Relaxed structures from a DFT study of interstitial O near the interface of SiO2 on Si0.75Ge0.25(110) strained to Si

They can include metastable forms and reference structures, such as a clean host or a free molecule. Learned potentials proposed many of the starting structures, and made any amorphous part.

A periodic cell (Ge24H6O74Si128), relaxed in HSE06:
232
Lattice="10.8886 0 0 0 11.5491 0 -0.1192 0.8476 31.2664" pbc="T T T"
Si 7.958 2.186 0.638
Si 1.53 4.094 0.568
Si 7.998 6.099 0.551
Si 1.504 0.339 0.659
Si 2.882 6.045 0.675
Si 1.482 7.907 0.691
Si 2.733 9.895 0.726
Si 2.931 2.207 0.787
Si 6.71 4.16 0.817
Si 6.723 8.037 0.828
Si 8.086 9.936 0.818
Si 6.665 0.233 0.862
Si 9.497 6.034 2.436
Si 0.01 0.316 2.533
Si 9.507 2.218 2.47
Si 0.03 4.135 2.469
Ge 0.025 7.954 2.599
Si 9.553 9.932 2.633
Si 4.035 6.052 2.717
Si 4.005 9.916 2.703
Si 5.368 0.256 2.789
Si 4.077 2.194 2.796
Ge 5.432 4.143 2.803
Ge 5.406 7.996 2.788
Si 8.164 2.204 4.471
Si 1.288 4.173 4.5
Si 8.209 6.053 4.479
Si 1.245 0.28 4.557
Si 6.791 0.298 4.627
Ge 2.622 2.212 4.643
Si 2.674 6.054 4.61
Si 1.306 7.949 4.634
Ge 2.652 9.91 4.644
Ge 8.189 9.911 4.609
Si 6.866 4.143 4.665
Si 6.828 7.95 4.671
Si 10.849 0.251 6.517
Ge 9.463 2.176 6.487
Ge -0.023 4.159 6.501
Si 4.08 6.05 6.51
Si 9.496 6.099 6.458
Si 5.455 0.265 6.564
Ge 4.074 2.218 6.594
Si 5.47 4.155 6.555
Si 5.431 7.979 6.568
Si 10.862 7.988 6.567
Si 4.081 9.906 6.573
Si 9.511 9.896 6.589
Ge 8.114 6.072 8.415
Ge 1.336 0.274 8.479
Si 6.782 0.272 8.494
Si 2.692 2.23 8.533
Si 8.115 2.196 8.472
Si 1.323 4.114 8.49
Si 6.766 4.11 8.493
Ge 2.707 6.058 8.478
Si 1.327 8.005 8.497
Si 6.737 8.015 8.523
Si 2.73 9.88 8.509
Si 8.136 9.905 8.501
Si 9.468 2.194 10.401
Si -0.031 4.09 10.416
Si 4.059 6.095 10.437
Ge 9.528 6.07 10.399
Si 9.494 9.907 10.42
Ge 5.388 11.821 10.446
Si 10.833 11.827 10.439
Si 3.993 2.21 10.467
Ge 5.4 4.133 10.456
Si 0 8.03 10.451
Si 5.413 7.994 10.475
Si 4.018 9.866 10.479
Si 8.109 2.2 12.329
Si 2.65 2.192 12.388
Si 1.294 4.108 12.358
Si 6.757 4.102 12.414
Ge 2.651 6.073 12.36
Ge 8.113 6.062 12.385
Si 1.284 8.03 12.434
Si 6.716 7.998 12.433
Si 2.684 9.908 12.427
Ge 8.135 9.904 12.391
Si 1.319 11.809 12.357
Si 6.749 11.843 12.408
Si 4.015 2.176 14.296
Ge 9.5 2.229 14.261
Si 5.383 4.075 14.318
Si -0.011 4.164 14.308
Ge 4.057 6.075 14.35
Si 9.505 6.067 14.316
Ge -0.011 11.783 14.345
Si 5.381 11.834 14.321
Si 5.39 8.04 14.383
Si 10.824 7.99 14.387
Si 3.995 9.924 14.403
Si 9.452 9.874 14.386
Si 2.727 2.173 16.246
Si 1.418 4.112 16.18
Si 6.688 4.08 16.25
Ge 8.014 6.052 16.176
Si 6.723 11.854 16.243
Ge 8.185 2.205 16.283
Si 2.699 6.042 16.307
Si 8.02 9.916 16.252
Si 1.322 11.846 16.33
Ge 1.277 7.987 16.429
Si 6.639 8.024 16.376
Si 2.703 9.942 16.419
Si 0.161 4.185 18.112
Si 9.405 5.842 18.072
Si 10.385 7.961 18.145
Si 4.051 2.183 18.184
Si 9.638 2.314 18.219
Si 5.377 4.101 18.204
Si 4.007 6.008 18.248
Si 9.302 10.045 18.2
Si 5.453 11.851 18.212
Si -0.05 11.803 18.258
Si 5.293 7.955 18.384
Si 4.039 10.002 18.405
H 3.134 2.17 19.361
O 8.612 2.709 19.434
O 8.526 5.422 19.385
O 6.321 4.019 19.541
O 0.984 4.385 19.534
O 6.47 11.892 19.501
O 3.061 5.982 19.592
O 8.477 10.189 19.605
O 0.832 11.496 19.605
O 6.21 7.706 19.726
H 10.497 7.842 19.799
O 3.176 10.344 19.776
Si 7.871 4.051 19.977
Si 1.917 5.3 20.494
Si 7.351 10.961 20.491
Si 1.799 10.637 20.575
O 1.226 9.164 20.925
O 1.071 6.499 21.177
Si 0.32 7.897 21.24
O 6.44 9.833 21.177
Si 6.299 8.216 21.273
O 8.024 4.045 21.54
O 8.011 11.896 21.614
O 2.519 4.419 21.675
O 7.489 7.478 22.036
O 4.875 7.964 22.02
O 1.875 11.437 21.95
O 10.181 8.133 22.392
O 3.038 2.047 22.649
O 4.927 3.907 22.621
Si 3.343 3.625 22.797
O 9.27 5.973 22.858
Si 8.616 4.542 22.957
Si 7.628 0.765 23.138
O 6.656 2.036 23.112
Si 2.027 0.917 23.196
Si 8.73 7.55 23.177
O 9.774 3.499 23.382
Si 4.576 8.209 23.594
O 8.449 9.172 23.6
O 0.642 1.589 23.677
Si 6.068 3.412 23.677
O 3.323 9.204 23.824
O 8.99 1.055 23.946
O 7.289 4.439 23.903
O 6.789 11.166 23.863
H 0.378 9.472 24.096
Si 10.125 2.169 24.214
O 2.921 4.034 24.312
O 4.172 6.783 24.259
O 5.892 8.798 24.299
Si 7.217 9.714 24.445
O 2.649 11.64 24.431
O 8.376 7.096 24.801
O 0.893 9.681 24.875
Si 2.452 10.089 24.876
O 5.306 3.212 25.098
Si 3.879 3.773 25.606
O 10.127 2.54 25.795
Si 3.725 6.668 25.812
O 2.148 6.979 25.96
O 7.584 9.953 26.005
O 9.07 4.918 26.225
Si 8.953 6.543 26.182
O 10.462 7.092 26.334
O 4.061 5.189 26.367
O 2.948 9.892 26.404
H 6.711 0.754 26.571
O 3.203 2.679 26.558
O 4.541 7.804 26.608
Si 9.491 3.523 26.912
Si 6.785 10.917 27.03
Si 0.982 7.074 27.066
O 5.311 10.325 27.224
Si 4.149 9.237 27.26
O 8.091 7.026 27.488
O 8.194 2.863 27.639
O 1.383 1.293 27.87
Si 2.657 2.264 28.003
O 1.137 8.374 27.995
O 10.537 3.754 28.13
O 1.168 5.846 28.082
O 7.498 10.859 28.483
O 9.873 12.036 28.604
O 9.73 9.433 28.732
O 2.192 3.581 28.818
O 3.885 8.87 28.821
O 3.794 1.492 28.859
Si 0.864 4.498 28.871
O 7.405 4.989 28.93
Si 7.458 6.588 28.902
Si 7.499 3.397 28.996
Si 0.533 12.14 29.041
O 5.984 2.858 29.102
O 5.954 7.169 29.073
Si 0.393 9.208 29.128
Si 8.953 10.8 29.118
O 1.119 10.649 29.261
Si 4.792 7.996 29.838
Si 4.849 2.078 29.928
O 8.345 7.027 30.215
O 8.349 2.961 30.322
O 0.543 4.824 30.428
O 0.639 1.367 30.46
O 0.463 8.531 30.593
O 3.814 6.997 30.666
O 8.881 10.879 30.727
O 5.559 0.919 30.8
O 4.037 3.045 30.942
O 5.522 9.015 30.859
H 3.573 10.764 30.866
H 5.593 5.024 30.989

A periodic cell (Ge24H6O74Si128, charge -1, net moment 1 μB), relaxed in HSE06:
232
Lattice="10.8886 0 0 0 11.5491 0 -0.1192 0.8476 31.2664" pbc="T T T"
Si 7.961 2.182 0.648
Si 1.527 4.085 0.571
Si 7.994 6.098 0.569
Si 1.507 0.337 0.661
Si 2.878 6.039 0.672
Si 1.478 7.903 0.676
Si 2.732 9.89 0.721
Si 2.936 2.203 0.79
Si 6.71 4.155 0.824
Si 6.715 8.037 0.824
Si 8.085 9.933 0.815
Si 6.665 0.23 0.866
Si 9.499 6.033 2.443
Si 0.013 0.313 2.533
Si 9.511 2.215 2.475
Si 0.033 4.134 2.472
Ge 0.028 7.953 2.588
Si 9.554 9.929 2.629
Si 4.034 6.051 2.713
Si 4.005 9.915 2.699
Si 5.37 0.254 2.791
Si 4.079 2.191 2.799
Ge 5.431 4.141 2.806
Ge 5.405 7.995 2.787
Si 8.17 2.204 4.473
Si 1.293 4.173 4.501
Si 8.214 6.053 4.482
Si 1.249 0.279 4.556
Si 6.797 0.298 4.626
Ge 2.625 2.211 4.645
Si 2.68 6.055 4.608
Si 1.311 7.95 4.619
Ge 2.658 9.91 4.641
Ge 8.194 9.91 4.607
Si 6.871 4.142 4.663
Si 6.832 7.95 4.669
Si 10.857 0.252 6.516
Ge 9.471 2.178 6.487
Ge -0.015 4.162 6.503
Si 4.089 6.052 6.507
Si 9.502 6.101 6.458
Si -0.02 7.99 6.548
Si 5.465 0.268 6.563
Ge 4.082 2.219 6.594
Si 5.478 4.155 6.553
Si 5.441 7.98 6.568
Si 4.091 9.908 6.568
Si 9.517 9.897 6.585
Ge 8.125 6.074 8.418
Ge 1.347 0.276 8.476
Si 6.792 0.277 8.492
Si 2.702 2.233 8.532
Si 8.127 2.2 8.473
Si 1.335 4.118 8.489
Si 6.776 4.112 8.489
Ge 2.72 6.061 8.475
Si 1.341 8.008 8.466
Si 6.747 8.018 8.524
Si 2.744 9.883 8.503
Si 8.145 9.909 8.499
Si 9.486 2.199 10.399
Si -0.014 4.096 10.416
Si 4.073 6.098 10.437
Ge 9.541 6.075 10.399
Si 0.015 8.035 10.407
Si 9.507 9.912 10.415
Si -0.04 11.831 10.438
Ge 5.402 11.829 10.444
Si 4.004 2.215 10.466
Ge 5.414 4.136 10.451
Si 5.427 7.998 10.477
Si 4.033 9.873 10.474
Si 8.132 2.206 12.329
Si 2.666 2.199 12.391
Si 1.308 4.114 12.363
Si 6.778 4.106 12.402
Ge 2.666 6.08 12.36
Ge 8.132 6.066 12.391
Si 1.299 8.038 12.371
Si 6.736 8.004 12.433
Si 2.701 9.914 12.418
Ge 8.153 9.913 12.391
Si 1.333 11.815 12.357
Si 6.77 11.852 12.401
Si 4.044 2.184 14.292
Ge 9.509 2.232 14.273
Si 5.409 4.087 14.305
Si 0.002 4.171 14.315
Ge 4.084 6.083 14.347
Si 9.525 6.083 14.32
Si -0.036 8.002 14.303
Ge 0.004 11.788 14.347
Si 5.407 11.839 14.316
Si 5.416 8.049 14.388
Si 4.021 9.934 14.392
Si 9.467 9.875 14.386
Si 2.756 2.182 16.24
Si 1.453 4.126 16.173
Si 6.713 4.11 16.235
Ge 8.063 6.075 16.21
Ge 8.172 2.206 16.29
Si 2.713 6.071 16.291
Ge 1.281 8.004 16.305
Si 8.059 9.914 16.28
Si 6.724 11.832 16.257
Si 1.353 11.852 16.323
Si 6.664 8.03 16.387
Si 2.723 9.934 16.396
Si 0.181 4.218 18.095
Si 9.503 5.938 18.084
Si 10.61 7.994 18.133
Si 4.079 2.193 18.185
Si 9.661 2.345 18.195
Si 5.39 4.127 18.183
Si 9.393 10.003 18.2
Si -0.041 11.827 18.24
Si 5.432 11.824 18.231
Si 3.993 6.02 18.262
Si 5.314 7.946 18.404
Si 4.001 9.963 18.439
H 3.145 2.201 19.349
O 8.648 2.753 19.42
O 8.603 5.473 19.378
O 6.37 4.086 19.495
O 0.985 4.406 19.529
O 6.493 11.873 19.485
O 3.062 5.987 19.612
O 8.53 10.189 19.587
O 0.852 11.572 19.59
O 6.254 7.686 19.732
O 3.065 10.199 19.78
Si 7.918 4.111 19.943
H 9.829 7.766 20.401
Si 1.861 5.373 20.502
Si 7.395 10.947 20.463
Si 1.685 10.579 20.565
O 0.927 9.204 20.895
O 1.013 6.578 21.133
O 6.48 9.825 21.154
Si 0.078 7.889 21.33
Si 6.38 8.207 21.275
O 8.024 4.091 21.512
O 8.031 11.885 21.603
O 2.441 4.48 21.704
O 1.854 11.388 21.938
O 7.593 7.52 22.048
O 4.962 7.939 22.036
O 2.94 2.057 22.624
O 4.857 3.891 22.591
Si 3.265 3.632 22.777
O 10.368 8.081 22.808
O 9.249 5.969 22.93
O 6.616 2.034 23.027
Si 8.584 4.546 22.951
Si 7.59 0.764 23.106
Si 1.972 0.883 23.168
Si 8.789 7.578 23.27
O 9.726 3.48 23.377
Si 6.019 3.395 23.62
Si 4.605 8.201 23.588
O 8.428 9.209 23.624
O 0.579 1.539 23.663
O 3.344 9.193 23.782
O 6.73 11.179 23.834
O 7.234 4.424 23.867
O 8.913 1.064 23.974
H 0.462 9.148 24.086
Si 10.08 2.151 24.204
O 2.885 4.022 24.314
O 4.187 6.778 24.259
O 5.882 8.807 24.351
Si 7.192 9.75 24.448
O 2.618 11.625 24.412
O 0.9 9.639 24.796
Si 2.447 10.059 24.828
O 8.369 7.137 24.868
O 5.278 3.169 25.052
Si 3.869 3.751 25.581
O 10.116 2.537 25.789
Si 3.744 6.648 25.806
O 2.165 6.955 25.973
O 7.568 10.029 26.003
O 9.021 4.905 26.231
Si 8.955 6.533 26.215
O 4.079 5.163 26.348
O 10.48 7.028 26.366
O 2.966 9.866 26.36
H 6.623 0.792 26.615
O 3.206 2.668 26.558
O 4.554 7.774 26.625
Si 9.487 3.519 26.904
Si 6.752 10.95 27.045
Si 1.006 7.061 27.08
Si 4.144 9.216 27.246
O 5.304 10.306 27.262
O 8.114 7.027 27.528
O 8.21 2.85 27.66
O 1.385 1.292 27.874
Si 2.662 2.26 28.001
O 1.13 8.39 27.975
O 10.553 3.784 28.102
O 1.215 5.869 28.137
O 7.492 10.894 28.489
O 9.874 12.046 28.609
O 9.722 9.444 28.725
O 2.197 3.574 28.822
O 3.869 8.847 28.813
O 3.798 1.489 28.861
Si 0.875 4.501 28.875
Si 7.464 6.58 28.926
Si 7.509 3.389 29.008
O 7.412 4.981 28.95
Si 0.535 12.143 29.043
O 5.993 2.852 29.113
O 5.957 7.157 29.089
Si 0.387 9.212 29.115
Si 8.948 10.812 29.113
O 1.115 10.65 29.263
Si 4.785 7.988 29.833
Si 4.851 2.075 29.931
O 8.35 7.021 30.238
O 8.358 2.953 30.335
O 0.536 4.799 30.435
O 0.641 1.369 30.462
O 0.462 8.525 30.578
O 3.814 6.987 30.667
O 8.88 10.88 30.725
O 5.557 0.915 30.807
O 4.04 3.044 30.944
O 5.513 9.011 30.855
H 3.567 10.76 30.857
H 5.598 5.02 30.993

A periodic cell (Ge24H6O74Si128, charge -2), relaxed in HSE06:
232
Lattice="10.8886 0 0 0 11.5491 0 -0.1192 0.8476 31.2664" pbc="T T T"
Si 7.961 2.18 0.645
Si 1.522 4.08 0.565
Si 7.992 6.096 0.573
Si 1.506 0.335 0.657
Si 2.874 6.035 0.665
Si 1.474 7.901 0.667
Si 2.731 9.888 0.717
Si 2.934 2.201 0.788
Si 6.708 4.153 0.821
Si 6.713 8.037 0.823
Si 8.084 9.933 0.807
Si 6.662 0.229 0.86
Si 9.497 6.031 2.442
Si 0.011 0.311 2.528
Si 9.508 2.213 2.473
Si 0.03 4.131 2.469
Ge 0.026 7.952 2.578
Si 9.55 9.928 2.622
Si 4.028 6.048 2.708
Si 4.002 9.913 2.696
Si 5.368 0.253 2.785
Si 4.075 2.189 2.796
Ge 5.428 4.139 2.802
Ge 5.402 7.993 2.785
Si 8.167 2.202 4.472
Si 1.289 4.171 4.499
Si 8.211 6.051 4.481
Si 1.244 0.277 4.553
Si 6.793 0.296 4.622
Ge 2.622 2.209 4.643
Si 2.677 6.053 4.604
Si 1.307 7.948 4.609
Ge 2.655 9.909 4.638
Ge 8.191 9.908 4.603
Si 6.866 4.14 4.66
Si 6.828 7.948 4.667
Si 10.853 0.25 6.516
Ge 9.467 2.176 6.488
Ge -0.019 4.16 6.502
Si 5.474 4.153 6.55
Si 4.084 6.049 6.505
Si 9.496 6.098 6.458
Si -0.024 7.988 6.535
Si 5.462 0.266 6.56
Ge 4.077 2.217 6.594
Si 5.437 7.977 6.568
Si 4.087 9.906 6.566
Si 9.512 9.895 6.583
Ge 8.122 6.07 8.421
Ge 1.341 0.273 8.479
Si 6.787 0.275 8.491
Si 2.696 2.23 8.533
Si 8.122 2.198 8.474
Si 1.33 4.116 8.491
Si 6.769 4.109 8.487
Ge 2.716 6.059 8.475
Si 1.335 8.007 8.45
Si 6.742 8.015 8.524
Si 2.74 9.88 8.5
Si 8.141 9.907 8.497
Si 9.48 2.196 10.402
Si -0.019 4.094 10.42
Si 4.066 6.095 10.439
Ge 9.536 6.072 10.404
Si 0.013 8.031 10.389
Si 9.501 9.906 10.414
Ge 5.396 11.827 10.444
Si 10.843 11.826 10.442
Si 3.996 2.212 10.468
Ge 5.408 4.133 10.45
Si 5.422 7.995 10.479
Si 4.027 9.871 10.474
Si 8.13 2.203 12.335
Si 1.289 8.036 12.349
Si 2.657 2.194 12.393
Si 1.301 4.111 12.369
Si 6.772 4.101 12.401
Ge 2.659 6.079 12.363
Ge 8.128 6.06 12.4
Si 6.732 8 12.436
Si 2.694 9.909 12.416
Ge 8.148 9.911 12.393
Si 1.324 11.81 12.365
Si 6.765 11.849 12.4
Si 4.041 2.18 14.291
Ge 9.506 2.229 14.284
Si 5.402 4.085 14.303
Si -0.002 4.171 14.326
Si 9.521 6.087 14.328
Si -0.031 8 14.278
Si 5.401 11.832 14.315
Ge 4.075 6.08 14.356
Si 5.407 8.046 14.388
Si 4.011 9.93 14.395
Si 9.461 9.862 14.387
Ge -0.003 11.779 14.36
Si 2.753 2.178 16.241
Si 1.459 4.128 16.182
Si 6.717 4.119 16.223
Ge 8.078 6.076 16.238
Si 6.728 11.812 16.25
Ge 8.164 2.202 16.3
Si 2.685 6.097 16.287
Ge 1.209 7.999 16.312
Si 8.069 9.899 16.297
Si 1.353 11.844 16.339
Si 6.662 8.022 16.381
Si 2.695 9.901 16.385
Si 0.163 4.255 18.089
Si 9.553 6.043 18.09
Si 4.093 2.192 18.179
Si 9.675 2.35 18.197
Si 5.388 4.142 18.166
Si 9.442 9.894 18.19
Si 5.424 11.803 18.217
Si 10.816 11.788 18.241
Si 3.969 6.025 18.261
Si 5.306 7.939 18.4
Si -0.044 7.989 18.355
Si 3.976 9.947 18.43
H 3.154 2.199 19.34
O 8.658 2.782 19.416
O 8.642 5.509 19.375
O 6.39 4.13 19.463
O 0.959 4.441 19.536
O 6.499 11.841 19.462
O 3.068 5.982 19.633
O 8.545 10.151 19.568
O 0.808 11.522 19.605
O 6.248 7.677 19.734
O 3.047 10.184 19.778
Si 7.939 4.155 19.915
Si 7.418 10.921 20.429
Si 1.847 5.391 20.512
H 9.801 7.79 20.545
Si 1.682 10.572 20.584
O 0.968 9.233 21.094
O 1.036 6.574 21.231
O 6.5 9.817 21.154
Si 6.39 8.201 21.271
Si 0.101 7.895 21.399
O 8.01 4.126 21.493
O 8.039 11.876 21.573
O 2.434 4.457 21.692
O 1.906 11.461 21.906
O 4.971 7.944 22.04
O 7.593 7.515 22.065
O 4.866 3.921 22.589
O 2.984 2.075 22.696
Si 3.274 3.659 22.781
Si 8.583 4.551 22.932
O 10.392 8.063 22.899
O 6.615 2.036 22.991
O 9.248 5.97 22.955
Si 7.593 0.766 23.066
Si 1.989 0.897 23.171
O 9.73 3.48 23.346
Si 8.797 7.582 23.283
Si 6.026 3.393 23.6
Si 4.608 8.209 23.586
O 8.424 9.217 23.626
O 0.588 1.55 23.66
O 3.337 9.186 23.785
O 6.73 11.194 23.816
O 8.913 1.069 23.943
O 7.247 4.407 23.869
H 0.447 9.107 24.112
Si 10.079 2.156 24.176
O 2.901 4.076 24.317
O 4.206 6.784 24.266
O 5.872 8.831 24.361
Si 7.188 9.767 24.435
O 2.593 11.611 24.42
O 0.895 9.603 24.818
Si 2.433 10.044 24.828
O 8.355 7.15 24.884
O 5.282 3.159 25.035
Si 3.885 3.763 25.57
O 10.101 2.541 25.767
Si 3.763 6.645 25.81
O 2.182 6.941 25.984
O 7.562 10.056 25.993
O 9.015 4.911 26.238
Si 8.956 6.538 26.215
O 4.113 5.164 26.356
O 10.486 7.022 26.361
O 2.968 9.86 26.361
O 3.209 2.679 26.545
H 6.596 0.807 26.618
O 4.565 7.773 26.635
Si 9.484 3.518 26.89
Si 6.744 10.964 27.039
Si 1.011 7.058 27.074
Si 4.147 9.215 27.245
O 5.304 10.307 27.275
O 8.126 7.034 27.539
O 8.211 2.849 27.657
O 1.392 1.294 27.863
Si 2.667 2.266 27.985
O 1.13 8.389 27.968
O 10.557 3.774 28.087
O 1.206 5.872 28.143
O 7.495 10.912 28.48
O 9.88 12.052 28.603
O 9.723 9.452 28.714
O 3.803 1.496 28.847
O 2.199 3.575 28.811
O 3.868 8.845 28.814
Si 0.872 4.496 28.866
Si 7.47 6.582 28.929
Si 7.513 3.39 29.004
O 7.419 4.983 28.951
Si 0.542 12.145 29.032
O 5.995 2.858 29.111
O 5.962 7.156 29.093
Si 0.388 9.214 29.103
Si 8.95 10.82 29.104
O 1.119 10.652 29.251
Si 4.785 7.986 29.831
Si 4.851 2.078 29.924
O 8.353 7.022 30.243
O 8.36 2.951 30.332
O 0.531 4.785 30.429
O 0.649 1.369 30.453
O 0.46 8.53 30.567
O 3.814 6.982 30.664
O 8.879 10.882 30.716
O 5.555 0.917 30.798
O 4.036 3.043 30.936
O 5.511 9.009 30.853
H 3.564 10.76 30.852
H 5.6 5.017 30.986

A periodic cell (Ge24H6O74Si128, charge +1, net moment 1 μB), relaxed in HSE06:
232
Lattice="10.8886 0 0 0 11.5491 0 -0.1192 0.8476 31.2664" pbc="T T T"
Si 8.001 6.097 0.541
Si 1.503 0.338 0.644
Si 7.96 2.181 0.625
Si 1.527 4.091 0.554
Si 2.885 6.038 0.666
Si 1.48 7.905 0.681
Si 2.734 9.89 0.713
Si 2.935 2.203 0.774
Si 6.71 4.16 0.806
Si 6.721 8.039 0.82
Si 8.087 9.935 0.807
Si 6.659 0.233 0.854
Si 9.495 6.034 2.43
Si 0.014 0.31 2.523
Si 9.505 2.218 2.461
Si 0.033 4.129 2.459
Ge 0.027 7.949 2.593
Si 9.55 9.933 2.625
Si 4.034 6.054 2.711
Si 3.999 9.917 2.695
Si 5.367 0.25 2.784
Si 4.072 2.197 2.789
Ge 5.439 4.135 2.795
Ge 5.41 7.99 2.786
Si 1.241 0.283 4.548
Si 8.165 2.197 4.459
Si 1.284 4.176 4.49
Si 8.212 6.048 4.47
Si 6.786 0.301 4.624
Ge 2.626 2.205 4.641
Si 2.679 6.048 4.604
Si 1.301 7.952 4.628
Ge 2.658 9.902 4.642
Ge 8.192 9.905 4.603
Si 6.863 4.146 4.665
Si 6.824 7.954 4.673
Si 10.853 0.243 6.512
Ge 9.458 2.18 6.481
Ge -0.021 4.151 6.496
Si 4.074 6.053 6.512
Si 9.492 6.104 6.454
Si 5.458 0.26 6.564
Ge 4.071 2.22 6.595
Si 5.47 4.15 6.555
Si -0.024 7.981 6.565
Si 5.433 7.973 6.572
Si 4.077 9.909 6.576
Si 9.506 9.899 6.588
Ge 8.119 6.065 8.416
Ge 1.328 0.279 8.481
Si 6.778 0.275 8.496
Si 2.692 2.226 8.534
Si 8.118 2.191 8.472
Si 1.317 4.118 8.492
Si 6.763 4.112 8.494
Ge 2.706 6.054 8.479
Si 1.321 8.008 8.501
Si 6.735 8.018 8.527
Si 2.728 9.876 8.511
Si 8.138 9.9 8.503
Si 9.465 2.196 10.405
Si -0.032 4.087 10.419
Si 4.055 6.098 10.442
Ge 9.524 6.073 10.405
Si 9.489 9.909 10.427
Ge 5.388 11.818 10.45
Si 10.832 11.823 10.445
Si 3.989 2.213 10.471
Ge 5.401 4.129 10.459
Si -0.001 8.027 10.457
Si 5.413 7.991 10.478
Si 4.012 9.87 10.484
Si 8.108 2.199 12.334
Si 2.648 2.191 12.393
Si 1.291 4.111 12.363
Si 6.753 4.104 12.42
Ge 2.65 6.07 12.366
Ge 8.111 6.061 12.392
Si 1.281 8.031 12.44
Si 6.712 8 12.438
Si 2.682 9.906 12.434
Ge 8.132 9.903 12.397
Si 1.315 11.811 12.363
Si 6.745 11.846 12.413
Si 4.011 2.177 14.301
Ge 9.496 2.23 14.267
Si 5.38 4.073 14.325
Si -0.014 4.163 14.313
Si 9.502 6.069 14.322
Si 5.378 11.834 14.326
Ge 4.055 6.076 14.357
Si 5.387 8.039 14.389
Si 10.824 7.989 14.393
Si 3.993 9.924 14.409
Si 9.449 9.874 14.392
Ge -0.014 11.783 14.353
Si 1.414 4.113 16.185
Ge 8.011 6.05 16.181
Si 6.721 11.855 16.245
Si 2.724 2.173 16.252
Ge 8.184 2.205 16.291
Si 6.684 4.08 16.256
Si 2.694 6.042 16.312
Si 8.014 9.916 16.255
Si 1.32 11.846 16.337
Ge 1.273 7.988 16.433
Si 6.637 8.023 16.38
Si 2.7 9.941 16.424
Si 0.158 4.185 18.119
Si 9.403 5.844 18.076
Si 4.048 2.182 18.19
Si 9.638 2.313 18.229
Si 5.371 4.1 18.212
Si 10.386 7.961 18.153
Si 9.296 10.041 18.202
Si 5.452 11.853 18.215
Si 4.003 6.01 18.254
Si -0.055 11.796 18.267
Si 5.29 7.955 18.389
Si 4.041 10.003 18.408
H 3.125 2.164 19.362
O 8.606 2.711 19.434
O 8.518 5.423 19.382
O 6.316 4.019 19.545
O 0.984 4.385 19.536
O 6.471 11.893 19.499
O 3.051 5.99 19.591
O 8.47 10.186 19.603
O 0.827 11.468 19.606
O 6.208 7.706 19.728
H 10.575 7.853 19.769
O 3.181 10.349 19.775
Si 7.867 4.053 19.983
Si 1.919 5.296 20.5
Si 7.349 10.961 20.494
Si 1.808 10.634 20.584
O 1.261 9.154 20.954
O 1.069 6.487 21.193
O 6.435 9.835 21.176
Si 0.344 7.896 21.258
Si 6.293 8.218 21.276
O 8.027 4.051 21.542
O 8.012 11.896 21.611
O 2.531 4.411 21.67
O 1.881 11.45 21.948
O 7.48 7.478 22.04
O 4.866 7.968 22.018
O 10.164 8.143 22.364
O 4.939 3.913 22.624
O 3.057 2.047 22.657
Si 3.356 3.626 22.798
O 9.276 5.98 22.857
Si 8.622 4.548 22.96
Si 7.636 0.769 23.137
O 6.667 2.041 23.113
Si 2.037 0.924 23.197
Si 8.725 7.552 23.173
O 9.782 3.505 23.38
Si 4.574 8.212 23.593
O 8.452 9.174 23.603
O 0.654 1.6 23.673
Si 6.078 3.416 23.681
O 3.318 9.202 23.828
O 9.003 1.056 23.937
O 7.298 4.443 23.908
O 6.796 11.171 23.865
H 0.344 9.546 24.112
Si 10.133 2.174 24.207
O 2.93 4.04 24.311
O 4.178 6.784 24.259
O 5.89 8.805 24.294
Si 7.217 9.717 24.444
O 2.645 11.639 24.433
O 8.371 7.098 24.798
O 0.89 9.672 24.889
Si 2.446 10.088 24.878
O 5.314 3.215 25.101
Si 3.887 3.778 25.605
O 10.132 2.54 25.791
Si 3.73 6.669 25.81
O 2.152 6.98 25.958
O 7.579 9.952 26.007
O 9.07 4.918 26.223
Si 8.953 6.543 26.174
O 10.462 7.09 26.332
O 4.065 5.191 26.371
O 2.942 9.891 26.407
H 6.706 0.757 26.573
O 3.207 2.683 26.558
O 4.544 7.806 26.611
Si 9.493 3.522 26.902
Si 6.779 10.919 27.027
Si 0.984 7.071 27.059
O 5.306 10.329 27.231
Si 4.146 9.238 27.256
O 8.092 7.024 27.484
O 8.195 2.863 27.632
O 1.386 1.287 27.864
Si 2.658 2.262 27.996
O 1.135 8.368 27.995
O 10.535 3.749 28.127
O 1.171 5.842 28.077
O 7.493 10.861 28.484
O 9.873 12.033 28.595
O 9.725 9.429 28.736
O 2.189 3.573 28.823
O 3.882 8.869 28.821
O 3.791 1.489 28.858
Si 0.863 4.495 28.86
O 7.409 4.988 28.943
Si 7.46 6.586 28.894
Si 7.503 3.395 28.986
Si 0.533 12.135 29.029
O 5.99 2.854 29.102
O 5.956 7.165 29.075
Si 0.39 9.203 29.122
Si 8.95 10.8 29.108
O 1.115 10.644 29.267
Si 4.791 7.993 29.827
Si 4.85 2.074 29.919
O 8.345 7.033 30.212
O 8.352 2.955 30.317
O 0.54 4.822 30.422
O 0.636 1.363 30.452
O 0.462 8.522 30.59
O 3.815 6.993 30.663
O 8.88 10.888 30.722
O 5.554 0.913 30.798
O 4.047 3.044 30.942
O 5.516 9.008 30.86
H 3.578 10.761 30.857
H 5.587 5.018 30.985
